Simulation summary

Q: What does r2SCAN give for the (11-20) surface of ZnBe4Se5 [R3m]?
A: The surface energy is 0.44 J/m².

Task: estimate the r2SCAN result for the In4GaN5 (130) surface [No. 82].
Answer: surface energy 2.00 J/m²